Calculated properties

PBE0 predicts that ordered GaI1.5Br0.5 in #5 (remark: doubtful: it includes the strain energy of another functional's geometry) has a mixing energy relative to GaI2 and GaBr2 in the C2/m structure of 5.770 meV/atom.